1. Lu4Cu4O4SSe3 in P4mm: r²SCAN orientationally averaged effective hole mass (harmonic average) 0.628 m_e
2. Rb2Li2ThO4 in C2/m: r²SCAN (remark: doubtful) orientationally averaged effective hole mass (harmonic average) 3.805 m_e
3. Ba4RhAsBrCl in P2/m: EV93 (remark: doubtful) orientationally averaged effective hole mass (harmonic average) 1.283 m_e
4. PbCd4TeSe4 in Cm: r²SCAN (remark: doubtful: two programs disagree under PBEsol) orientationally averaged effective hole mass (harmonic average) 1.587 m_e
5. BeZnGe2As4 in I-4: r²SCAN orientationally averaged effective hole mass (harmonic average) 0.164 m_e
6. HgGaF4 in P-1: rVV10 (remark: doubtful) orientationally averaged effective hole mass (harmonic average) 1.353 m_e
7. ordered Mg0.25Hg0.75S in I-42m: PBEsol orientationally averaged effective hole mass (harmonic average) 0.156 m_e, GH 16.08 GPa, Young's modulus (Voigt–Reuss–Hill average) 44.25 GPa, elastic stiffness constant C11 70.80 GPa, elastic stiffness constant C12 53.60 GPa
8. ordered In0.5Ga0.5S in Pmn21: r2SCAN+D4 orientationally averaged effective hole mass (harmonic average) 0.694 m_e
9. Be8SeO7 in P3m1: AM05 orientationally averaged effective hole mass (harmonic average) 0.763 m_e
10. CuSn2GaO4 in C2/m: r²SCAN orientationally averaged effective hole mass (harmonic average) 1.054 m_e
11. SrCaS4 in P2/c: r²SCAN orientationally averaged effective hole mass (harmonic average) 0.641 m_e
12. CsK2OCl in P4/mbm: r²SCAN orientationally averaged effective hole mass (harmonic average) 0.975 m_e, GH 10.95 GPa, Young's modulus (Voigt–Reuss–Hill average) 27.75 GPa, elastic stiffness constant C11 36.41 GPa, elastic stiffness constant C12 11.85 GPa
13. ordered Cs2Te0.5Se0.5S2 in Cm: LDA orientationally averaged effective hole mass (harmonic average) 1.615 m_e, Cs2SeS2–Cs2TeS2 mixing energy (Cmc21 endmembers as reference) 1.996 meV/atom
14. Na2LiS3 in Cm: r2SCAN+D3(BJ)-ATM orientationally averaged effective hole mass (harmonic average) 1.688 m_e
15. LaAgO3 in Ama2: PBEsol orientationally averaged effective hole mass (harmonic average) 2.054 m_e, GH 48.79 GPa, Young's modulus (Voigt–Reuss–Hill average) 127.7 GPa, Poisson's ratio (Hill) 0.308, longitudinal sound velocity vl (polycrystalline) 5.137 km/s
16. In2Te5 in C2/m: r2SCAN+D4 (remark: doubtful) orientationally averaged effective hole mass (harmonic average) 0.303 m_e
17. CsAgO2 in C2/c: PBEsol (remark: doubtful) orientationally averaged effective hole mass (harmonic average) 2.826 m_e
18. ordered CaSe0.25Te0.75 in Cmmm: LDA orientationally averaged effective hole mass (harmonic average) 0.335 m_e
19. SrN3Br in P21/m: HSE06 (remark: doubtful) orientationally averaged effective hole mass (harmonic average) 1.128 m_e
20. ordered MoSSe0.5Te0.5 in Cm: r2SCAN+rVV10 orientationally averaged effective hole mass (harmonic average) 0.883 m_e
21. ordered CsBaAs0.5Sb0.5 in P4mm: LDA orientationally averaged effective hole mass (harmonic average) 0.788 m_e
22. Pb2BiSbSe5 in Cm: LDA orientationally averaged effective hole mass (harmonic average) 0.226 m_e
23. BeZnCd2Se4 in P-42m: LDA orientationally averaged effective hole mass (harmonic average) 0.238 m_e
24. Cs3NbSeTe3 in R3m: WC orientationally averaged effective hole mass (harmonic average) 1.163 m_e